Simulation summary

Crystal	Space group	Case	Functional	Result	measured
Hf₄CN₃	P6₃mc, #186	(101̄1) face	r2SCAN	surface energy 2.26 J/m2	-
Ti4N3	R-3m	-	r2SCAN	volume 10.7 Å³/atom	-
Bi₂O₃ (bismuth sesquioxide)	C2/c, #15	(203̄) face	r2SCAN+rVV10	surface energy 0.40 J/m2	-
CuPdO₂	Pmna, #53	temperature: 300	Boltzmann equation in PET-MAD, on a structure that the potential relaxed and DFT didn't	share of the lattice thermal conductivity that is tunnelling between modes at 300 K by the Boltzmann equation in a learned potential 0.47 %; share of the heat-carrying phonons' scattering that is by four-phonon collisions at 300 K by the Boltzmann equation in a learned potential 8.9 %; free path beyond which half of the heat is carried at 300 K by the Boltzmann equation in a learned potential 100.1 nm; lattice thermal conductivity along a at 300 K by the Boltzmann equation in a learned potential 37.78 W/(m K); lattice thermal conductivity along b at 300 K by the Boltzmann equation in a learned potential 32.05 W/(m K); lattice thermal conductivity along c at 300 K by the Boltzmann equation in a learned potential 37.02 W/(m K)	-
Ba₃NiO₄	P4₂/mmc, #131	-	r2SCAN+U	calculated band gap 1.07 eV	-
OsO₃ (osmium(VI) oxide)	Pm3̄m, #221	-	r2SCAN	volume 13.0 Å³/atom	-
Zr₄AlN₂	Cmcm, #63	-	r2SCAN	resistivity at 300 K of a square wire 8 nm wide in r2SCAN, with any correction for spin-orbit coupling 29.7 μΩ cm; Drude lifetime of the electrons at 300 K in r2SCAN, with any correction for spin-orbit coupling 11.1 fs; phonon-limited resistivity at 77 K by Ziman's formula in r2SCAN, with any correction for spin-orbit coupling 4.49 μΩ cm; plasma energy in r2SCAN, with any correction for spin-orbit coupling 3.27 eV; rise of the phonon-limited resistivity with temperature at 300 K in r2SCAN, with any correction for spin-orbit coupling 0.408 % per K; ratio of the highest to the lowest resistivity by direction in r2SCAN, with any correction for spin-orbit coupling 3.86	-
PbPt₃O₇	R3̄, #148	-	r2SCAN	shear modulus 25 GPa; Young's modulus 64 GPa	-
MgSiTeO₆	P312, #149	-	HSE06	calculated band gap 5.37 eV	-
hexagonal rhenium diboride	-	(213̄0) face	r2SCAN	surface energy 3.77 J/m2	-
AcCdGa₃	I4̄m2, #119	-	r2SCAN	bulk modulus 67 GPa	-
CuScO₂ (copper scandium oxide)	Pna2₁, #33	-	TASK	calculated band gap 2.01 eV	CuScO2 (phase not stated): optical gap = 3.3 eV
Al₂Te₃ (dialuminum tritelluride)	Cmc2₁, #36	-	r2SCAN	density 4.48 g/cm³; energy above competing phases 50 meV/atom; cohesive energy 3.31 eV/atom	Al2Te3 (hexagonal): density = 4.5 g/cm³ (298 K); Al2Te3 (phase not stated): cohesive energy = 3.36 eV per atom (heats of formation)
Ra₂FeWO₆	I4/mmm, #139	temperature: 300	Boltzmann equation in r2SCAN+U	mean width of the phonons, as a share of their frequency, at 300 K by the Boltzmann equation in r2SCAN+U 1.92 %; share of the lattice thermal conductivity that is tunnelling between modes at 300 K by the Boltzmann equation in r2SCAN+U 4.84 %	-
NiIr₂O₆	P4₂/mnm, #136	-	LDA	density 10.15 g/cm³; energy above competing phases -21 meV/atom; states at Fermi level 0.57 per eV per atom	-
Co₄Be₁₇Al₃	I4̄2m, #121	-	r2SCAN	volume 8.6 Å³/atom	-